Calculated properties

[r2SCAN+D3(BJ)] gamma-indium monoselenide, Ta substituting for In (site 2 of 2), 1 out of 14: calculated max. energy gap near E_F = 0.397 eV, calculated energy gap between occupied and unoccupied states = 0.397 eV [measured: undoped InSe (rhombohedral, R3m): band gap 1.32 eV (indirect)]
[OFR2] monoclinic BiScCa₂O₆ (P2₁/c), Sb substituting for Bi, 1 out of 4 (remark: doubtful: it includes the strain energy of another functional's geometry): substitution energy = -2.46 eV